DFT results

Calculations on Co2GaGe2 in P-3m1 with r2SCAN+rVV10 (remark: doubtful: it includes the strain energy of another functional's geometry) yield a formation energy per atom of -0.12 eV/atom.
With r2SCAN+rVV10, we obtain for BaSbAsO6 in No. 149 (remark: doubtful: it includes the strain energy of another functional's geometry) a formation energy per atom of -2.04 eV/atom.
Calculations on InGa4BP6 in Cm with PBEsol yield a formation energy per atom of -0.22 eV/atom.
Calculations on Sr3MgIn intermetallic in No. 63 with PET-OMAD-S (machine-learned potential) yield a formation energy per atom of -0.22 eV/atom.
Calculations on HfFeGe (hafnium iron germanide) in No. 139 with SevenNet-0 (machine-learned potential) yield a formation energy per atom of -0.60 eV/atom.
With r2SCAN, we obtain for Ca3Cu7MgZn intermetallic in No. 160 a formation energy per atom of -0.11 eV/atom.
Calculations on MgAg2TiSe4 (magnesium silver titanium selenide) in No. 82 with PBEsol yield a formation energy per atom of -0.66 eV/atom.
With r2SCAN, we obtain for LaScIn intermetallic in No. 129 a formation energy per atom of -0.45 eV/atom.
Calculations on Pd5Ag2 intermetallic in No. 15 with PET-OMat-S (machine-learned potential) yield a formation energy per atom of -0.02 eV/atom.
With r2SCAN, we obtain for CuAg2SbTe4 in No. 121 a formation energy per atom of -0.05 eV/atom.
Calculations on YAlC (yttrium aluminum carbide) in No. 63 with r2SCAN yield a formation energy per atom of -0.56 eV/atom.
With PBEsol, we obtain for InGa3Al2N6 (indium gallium aluminum nitride) in No. 157 a formation energy per atom of -0.78 eV/atom.
Calculations on CuFeSb2Te2 in No. 26 with LDA (remark: not the ground state; doubtful: it includes the strain energy of another functional's geometry) yield a formation energy per atom of 0.18 eV/atom.
With r2SCAN, we obtain for SrCuMnTe3 in P21/m a formation energy per atom of -0.84 eV/atom.
With r2SCAN, we obtain for Hg8Cd2S5Se5 in No. 8 a formation energy per atom of -0.34 eV/atom.
Calculations on CaMg3CuSe5 (calcium magnesium copper selenide) in No. 44 with r2SCAN yield a formation energy per atom of -1.27 eV/atom.
Calculations on Ti2Co7 intermetallic in No. 69 with r2SCAN (remark: doubtful) yield a formation energy per atom of -0.18 eV/atom.
Calculations on KNaPdS2 (potassium sodium palladium sulfide) in No. 36 with r2SCAN yield a formation energy per atom of -1.04 eV/atom.
With r2SCAN, we obtain for ScAu3O6 in P-1 a formation energy per atom of -1.10 eV/atom.
Calculations on TiNb2Ru3 intermetallic in No. 164 with r2SCAN+SOC (remark: doubtful: it includes the strain energy of another functional's geometry) yield a formation energy per atom of -0.42 eV/atom.
With rev-vdW-DF2, we obtain for CaCuPtGe2 in I-4m2 (remark: doubtful: it includes the strain energy of another functional's geometry) a formation energy per atom of -0.53 eV/atom.
With r2SCAN, we obtain for BiGa2Ni4ZrHf3Sb in No. 5 a formation energy per atom of -0.66 eV/atom.
Calculations on MnRh3Pt intermetallic in No. 11 with PBEsol (remark: not the ground state) yield a formation energy per atom of -0.10 eV/atom.
With LDA, we obtain for Hf2RuRh intermetallic in No. 123 (remark: doubtful: it includes the strain energy of another functional's geometry) a formation energy per atom of -0.79 eV/atom.
With PET-MAD-S 1.6 (machine-learned potential), we obtain for Sn2Pb6Te3S5 in No. 8 a formation energy per atom of -0.53 eV/atom.
With SevenNet-0 (machine-learned potential), we obtain for Ta2NbVN4 (tantalum niobium vanadium nitride) in No. 187 a formation energy per atom of -0.95 eV/atom.
With r2SCAN, we obtain for Ga5N2Sb3 in No. 8 a formation energy per atom of 0.00 eV/atom.
Calculations on Bi6Sb4SeS in No. 12 with HSE06 yield a formation energy per atom of 0.02 eV/atom.
With r2SCAN+rVV10, we obtain for a freestanding sheet of Li2IrCl6 (lithium hexachloroiridate(IV)) in No. 148 (1-layer) a formation energy per atom of -1.28 eV/atom.
With r2SCAN, we obtain for NiPSe3 (nickel phosphorus triselenide) in No. 12 (remark: not the ground state; doubtful: it includes the strain energy of another functional's geometry) a formation energy per atom of -0.27 eV/atom.
Calculations on Sc6Ga2N (scandium gallium nitride) in No. 225 with SOGGA (remark: doubtful: it includes the strain energy of another functional's geometry) yield a formation energy per atom of -0.82 eV/atom.
With MACE-MPA-0 (machine-learned potential), we obtain for Ti2CrN3 in C2/m a formation energy per atom of -1.32 eV/atom.